{"formula": "silicon (100)-(2×1) with a single bromine on each dimer atom, after 1.7 Br per nm² are replaced by fluorine", "case": "1.18 nm² slab cell", "xc": "r²SCAN+rVV10", "average Bader charge, before surface modification, on surface Si atoms that receive 1 added F [e]": 0.64, "average Bader charge on surface Si atoms with 1 added F, after surface modification [e]": 0.91, "initial mean bond distance to back-bonded Si neighbours, intact bonds, for surface Si that takes up 1 added F [angstrom]": 2.375, "mean bond distance from surface Si carrying 1 added F to its back-bonded Si neighbors, intact bonds, after modification [angstrom]": 2.373}